DFT results

Formula & Functional & Remark & Result \\
\hline
film of TiAl3(101) [I4/mmm] on HfS2(0001) [P-3m1] & r2SCAN+rVV10 & - & shortest nearest-neighbour distance across the interface 2.28 angstrom; interface dipole Δ -0.743 eV \\
IrTi on top of a-Al2O3 & r2SCAN meta-GGA & a learned potential made the glass; this method failed a lab check: effective work function on HfO₂ & effective metal work function 4.02 eV \\
film of InAs(110) [F-43m] on Cu2MgSiS4(010) [Pmn2_1] & r2SCAN+rVV10 & - & ideal work of separation 0.604 J m⁻²; shortest nearest-neighbour distance across the interface 2.40 angstrom; interface dipole Δ -0.0725 eV \\
film of Y3TaO7(110) [C222_1] on ZrO2(111) [Fm-3m] & r2SCAN+rVV10 & - & ideal work of separation 2.88 J m⁻²; shortest nearest-neighbour distance across the interface 2.06 angstrom; interface dipole Δ -0.291 eV \\
ScPtSb(110) [F-43m]/AlSb(110) [F-43m] interface & r2SCAN+rVV10 with HSE06 band edges & - & valence band offset (ScPtSb relative to AlSb) 1.21 eV; conduction band offset (ScPtSb relative to AlSb) 0.428 eV \\
film of AgAlSe2(101) [I-42d] on AlInAs2(100) [P-4m2] [zincblende (110)] & r2SCAN+rVV10 & - & ideal work of separation 0.653 J m⁻²; shortest nearest-neighbour distance across the interface 2.43 angstrom; interface dipole Δ 0.0504 eV \\
I4/mcm V5Si3(101) on P-31c Ti6O(10-10) & r2SCAN+rVV10 & - & ideal work of separation 4.54 J m⁻²; shortest nearest-neighbour distance across the interface 2.46 angstrom; contact potential 1.05 eV \\
2D heterostructure LaOBr/GaSe & r2SCAN+rVV10 with HSE06 band edges & - & conduction band offset (LaOBr relative to GaSe) 0.971 eV \\
film of Sb2Te(0001) [P-3m1] on TiN(100) [Fm-3m], lattice match 2 & r2SCAN+rVV10 & - & ideal work of separation 0.685 J m⁻²; shortest nearest-neighbour distance across the interface 3.02 angstrom; contact potential 1.70 eV \\
Ba4As2O(001) [I4/mmm]/SrMoO4(001) [I4_1/a] interface & r2SCAN+rVV10 with HSE06 band edges & - & valence band offset (Ba4As2O relative to SrMoO4) 4.10 eV; conduction band offset (Ba4As2O relative to SrMoO4) 0.0531 eV \\
Pm-3m LaAlO3(110) on P42/mnm SnO2(100) & r2SCAN+rVV10 with HSE06 band edges & - & valence band offset (LaAlO3 relative to SnO2) 0.856 eV; conduction band offset (LaAlO3 relative to SnO2) 2.87 eV \\
P-3m1 Nd2O3(0001) on I41/amd ZrSiO4(100), fit 2 & r2SCAN+rVV10 & - & ideal work of separation 2.11 J m⁻²; shortest nearest-neighbour distance across the interface 1.99 angstrom; interface dipole Δ -1.34 eV \\
MgO(100) [Fm-3m]/Rh2S3(001) [Pbcn] interface, lattice match 2 & r2SCAN+rVV10 with HSE06 band edges & - & valence band offset (MgO relative to Rh2S3) -0.612 eV; conduction band offset (MgO relative to Rh2S3) 4.94 eV \\
film of YP(100) [Fm-3m] on Ti2GaC(0001) [P6_3/mmc] & r2SCAN+rVV10 & - & ideal work of separation 2.62 J m⁻²; shortest nearest-neighbour distance across the interface 2.56 angstrom; contact potential -0.814 eV \\
Fm-3m CaF2(111) on P63/mmc MoS2(0001) & r2SCAN+rVV10 & - & ideal work of separation 0.248 J m⁻²; shortest nearest-neighbour distance across the interface 3.01 angstrom; interface dipole Δ 0.133 eV \\
film of ScSb(100) [Fm-3m] on AgIn5Se8(001) [P-42m] & r2SCAN+rVV10 & - & shortest nearest-neighbour distance across the interface 2.83 angstrom; interface dipole Δ -0.231 eV \\
Fm-3m TiC(100) on R-3m Ca2PI(10-14) & r2SCAN+rVV10 & - & shortest nearest-neighbour distance across the interface 1.88 angstrom; interface dipole Δ 2.51 eV \\
film of Pt(111) [Fm-3m] on SnO2(101) [P4_2/mnm] & r2SCAN+rVV10 & this method failed a lab check: work of separation & ideal work of separation 2.29 J m⁻² \\
film of RuAl(100) [Pm-3m] on OsP2(101) [Pnnm] & r2SCAN+rVV10 & - & shortest nearest-neighbour distance across the interface 2.22 angstrom; interface dipole Δ -0.168 eV \\
film of Ag(110) [Fm-3m] on BP(110) [F-43m], lattice match 2 & r2SCAN+rVV10 & this method failed a lab check: work of separation & ideal work of separation 1.44 J m⁻² \\
Fm-3m Au(110) on P-3m1 Ba3MgNb2O9(11-20), fit 3 & r2SCAN+rVV10 & this method failed a lab check: work of separation & ideal work of separation 1.06 J m⁻² \\
film of Cr5B3(112) [I4/mcm] on Bi2O2S(110) [Pnnm] & r2SCAN+rVV10 & this method failed a lab check: work of separation & ideal work of separation 2.84 J m⁻² \\
ferroelectric SrBi2Nb2O9 (511) & r2SCAN meta-GGA & - & surface energy γ 0.9 J m⁻² \\
2D heterostructure MoTeS/HfNI & r2SCAN+rVV10 with HSE06 band edges & - & conduction band offset (MoTeS relative to HfNI) -0.858 eV \\